r2SCAN+rVV10//rev-vdW-DF2 gives an adlayer of Cp on Al/Cu-terminated η2-CuAl(001) (axes b < c < a) (1.23 nm² cell) (remark: not checked against measurements) a mean formation energy per adsorbate at 0.8 per nm², against CH4(g) and H2(g) of 5.51 eV, a mean formation energy per adsorbate at 1.6 per nm², against CH4(g) and H2(g) of 5.59 eV, a mean formation energy per adsorbate at 2.4 per nm², against CH4(g) and H2(g) of 5.61 eV, a mean formation energy per adsorbate at 3.2 per nm², against CH4(g) and H2(g) of 5.76 eV, a mean formation energy per adsorbate at 4.1 per nm², against CH4(g) and H2(g) of 6.08 eV and a mean formation energy per adsorbate at 4.9 per nm², against CH4(g) and H2(g) of 6.34 eV.